Simulation summary

tetragonal K2CoV2O7 (P-421m) by r²SCAN+U → 2p orbital population per O atom (occupied states) 4.9, barycentre of the filled part of the O 2p band referenced to the valence band edge Ev -2.96 eV
monoclinic TlGd(CO3)2 (C2/c) by r2SCAN → 6s orbital population per Tl atom (occupied states) 1.9, barycentre of the filled part of the Tl 6s band referenced to the valence band edge Ev -2.37 eV, 6p orbital population per Tl atom (occupied states) 0.4, barycentre of the filled part of the Tl 6p band referenced to the valence band edge Ev -3.30 eV, 5d orbital population per Gd atom (occupied states) 1.1, barycentre of the filled part of the Gd 5d band referenced to the valence band edge Ev -4.13 eV